Simulation summary

crystal	case	theory	remark	result
low-density a-InGaZnO4 model with ρ = 4.75 g·cm⁻³	O atom (bonded to 1 In, 2 Ga and 1 Zn at 1.89 to 2.26 Å), defect-free, quenched sample 1	r2SCAN with semicore states	such values missed their lab check; a learned potential made the glass	quadrupole coupling C_Q of ¹⁷O -1.82 MHz
non-crystalline In–Ga–Zn oxide with [In]:[Ga]:[Zn] = 3:1:2	O atom (bonded to 1 In and 3 Zn; 3.86 Å from the defect) at interstitial H (charge +1; as a hydroxyl; nearest metals Zn at 2.4 Å, In at 2.5 Å, In at 2.7 Å, Ga at 3.0 Å and In at 3.0 Å)	LAK on r2SCAN geometries	such values missed their lab check; a learned potential made the glass; the sign means little, as η is near 1	quadrupole coupling C_Q of ¹⁷O -2.44 MHz
non-crystalline In–Ga–Zn oxide with [In]:[Ga]:[Zn] = 4:2:3	O atom (bonded to 1 In, 1 Ga and 1 Zn; 3.85 Å from the defect) at interstitial H (charge -1; as a hydroxyl; nearest metals Zn at 2.5 Å, In at 2.5 Å, In at 2.5 Å, In at 2.7 Å and Zn at 2.9 Å)	r2SCAN	such values missed their lab check; a learned potential made the glass; it may ionize in a larger cell; metals trap two of the electrons, and in HSE06 such forms are almost never as stable as charge +1	quadrupole coupling C_Q of ¹⁷O 3.08 MHz; field-gradient asymmetry η 0.68
non-crystalline In–Ga–Zn oxide with [In]:[Ga]:[Zn] = 2:2:1	O atom (bonded to 1 In and 2 Ga; to 1 In, 2 Ga and 1 Zn without the defect; 2.64 Å from the defect) at interstitial H (charge -1; as H on metal; nearest metals Ga at 1.7 Å, Zn at 1.7 Å, In at 3.0 Å, Ga at 3.0 Å and In at 3.2 Å)	LAK on r2SCAN geometries	such values missed their lab check; a learned potential made the glass; usually not the lowest form at this charge; includes a lasting rearrangement of the glass	quadrupole coupling C_Q of ¹⁷O 4.61 MHz
amorphous gallium zinc oxide with an atomic Ga:Zn ratio of 1:2	O atom (bonded to 2 Ga and 1 Zn; 3.35 Å from the defect) at an O vacancy (charge 0; the missing O was bonded to 1 Ga and 2 Zn; nearest metals Ga at 1.5 Å, Zn at 1.6 Å, Zn at 2.0 Å, Ga at 3.1 Å and Zn at 3.6 Å)	r2SCAN	such values missed their lab check; a learned potential made the glass	quadrupole coupling C_Q of ¹⁷O 5.64 MHz; field-gradient asymmetry η 0.31
amorphous In-Ga-Zn oxide (In:Ga:Zn = 1:1:4)	O atom (bonded to 1 In and 3 Zn; 3.82 Å from the defect) at interstitial H (charge -1; as a hydroxyl; nearest metals Zn at 2.5 Å, Zn at 2.5 Å, Zn at 2.5 Å, Zn at 2.6 Å and Zn at 3.1 Å)	HSE06 on r2SCAN geometries	such values missed their lab check; a learned potential made the glass; metals trap two of the electrons, and in HSE06 such forms are almost never as stable as charge +1	quadrupole coupling C_Q of ¹⁷O 1.40 MHz
amorphous In-Zn oxide (In:Zn = 2:1)	O atom (bonded to 3 In; 3.50 Å from the defect) at interstitial H (charge -1; as a hydroxyl; nearest metals Zn at 2.6 Å, In at 2.7 Å, In at 2.8 Å, Zn at 2.9 Å and In at 3.1 Å)	LAK on r2SCAN geometries	such values missed their lab check; a learned potential made the glass; it may ionize in a larger cell; metals trap two of the electrons, and in HSE06 such forms are almost never as stable as charge +1	quadrupole coupling C_Q of ¹⁷O 3.06 MHz
amorphous In-Ga-Zn oxide (In:Ga:Zn = 1:3:6)	O atom (bonded to 2 Ga and 1 Zn at 1.84 to 2.12 Å), defect-free, quenched sample 2	r2SCAN with semicore states	such values missed their lab check; a learned potential made the glass	quadrupole coupling C_Q of ¹⁷O -4.57 MHz
amorphous indium gallium oxide with an atomic In:Ga ratio of 1:1	O atom (bonded to 3 Ga; 3.86 Å from the defect) at interstitial H (charge +1; as a hydroxyl; nearest metals Ga at 2.5 Å, Ga at 2.7 Å, In at 2.7 Å, In at 2.7 Å and Ga at 2.8 Å)	r2SCAN	such values missed their lab check; a learned potential made the glass	quadrupole coupling C_Q of ¹⁷O 6.61 MHz; field-gradient asymmetry η 0.38
amorphous Ga-Zn oxide (Ga:Zn = 1:1)	O atom (bonded to 2 Ga and 1 Zn; 3.27 Å from the defect) at an O vacancy (charge +2; the missing O was bonded to 1 Ga and 2 Zn; nearest metals Ga at 1.8 Å, Zn at 2.1 Å, Zn at 2.2 Å, Ga at 3.2 Å and Zn at 3.5 Å)	HSE06 on r2SCAN geometries	such values missed their lab check; a learned potential made the glass; the sign means little, as η is near 1	quadrupole coupling C_Q of ¹⁷O -5.05 MHz
amorphous In-Ga-Zn oxide (In:Ga:Zn = 2:1:1)	O atom (bonded to 2 In and 1 Zn; to 3 In and 1 Zn without the defect; 3.84 Å from the defect) at interstitial H (charge -1; as a hydroxyl; nearest metals Zn at 2.4 Å, Ga at 2.9 Å, In at 2.9 Å, In at 2.9 Å and In at 3.0 Å)	LAK on r2SCAN geometries	such values missed their lab check; a learned potential made the glass; it may ionize in a larger cell; metals trap two of the electrons, and in HSE06 such forms are almost never as stable as charge +1; the sign means little, as η is near 1	quadrupole coupling C_Q of ¹⁷O -2.84 MHz
non-crystalline In–Ga–Zn oxide with [In]:[Ga]:[Zn] = 3:2:1	O atom (bonded to 3 In at 2.10 to 2.14 Å), defect-free, quenched sample 1	r2SCAN with semicore states	such values missed their lab check; a learned potential made the glass	quadrupole coupling C_Q of ¹⁷O 5.32 MHz
amorphous indium zinc oxide with an atomic In:Zn ratio of 1:2	O atom (bonded to 2 In and 2 Zn; 3.98 Å from the defect) at interstitial H (charge -1; as H on metal; nearest metals In at 1.9 Å, In at 1.9 Å, In at 3.1 Å, Zn at 3.1 Å and Zn at 3.2 Å)	r2SCAN	such values missed their lab check; a learned potential made the glass; usually not the lowest form at this charge	quadrupole coupling C_Q of ¹⁷O 1.55 MHz; field-gradient asymmetry η 0.68
non-crystalline In–Ga–Zn oxide with [In]:[Ga]:[Zn] = 1:2:1	O atom (bonded to 1 In, 2 Ga and 1 Zn; to 1 In and 3 Zn without the defect; 2.81 Å from the defect) at interstitial H (charge -1; as a hydroxyl; nearest metals Ga at 2.5 Å, Ga at 2.6 Å, Ga at 2.6 Å, In at 2.7 Å and Ga at 3.4 Å)	r2SCAN	such values missed their lab check; a learned potential made the glass; metals trap two of the electrons, and in HSE06 such forms are almost never as stable as charge +1; includes a lasting rearrangement of the glass	quadrupole coupling C_Q of ¹⁷O -2.55 MHz; field-gradient asymmetry η 0.24
non-crystalline In–Ga–Zn oxide with [In]:[Ga]:[Zn] = 4:1:1	O atom (bonded to 3 In and 1 Ga; 3.58 Å from the defect) at an O vacancy (charge 0; the missing O was bonded to 4 In; nearest metals In at 1.6 Å, In at 2.0 Å, In at 2.2 Å, In at 2.6 Å and Ga at 3.7 Å)	r2SCAN	such values missed their lab check; a learned potential made the glass; it may ionize in a larger cell	quadrupole coupling C_Q of ¹⁷O 2.78 MHz; field-gradient asymmetry η 0.46
amorphous indium zinc oxide with an atomic In:Zn ratio of 1:1	O atom (bonded to 4 Zn; 3.94 Å from the defect) at an O vacancy (charge 0; the missing O was bonded to 1 In and 3 Zn; nearest metals In at 1.5 Å, Zn at 1.7 Å, Zn at 2.4 Å, Zn at 2.4 Å and In at 3.4 Å)	HSE06 on r2SCAN geometries	such values missed their lab check; a learned potential made the glass	quadrupole coupling C_Q of ¹⁷O 2.20 MHz
amorphous indium zinc oxide with an atomic In:Zn ratio of 1:3	O atom (bonded to 1 In and 3 Zn; 2.15 Å from the defect) at an O vacancy (charge +2; the missing O was bonded to 1 In and 3 Zn; nearest metals In at 2.1 Å, Zn at 2.3 Å, Zn at 2.7 Å, Zn at 3.1 Å and Zn at 3.2 Å)	HSE06 on r2SCAN geometries	such values missed their lab check; a learned potential made the glass	quadrupole coupling C_Q of ¹⁷O 3.54 MHz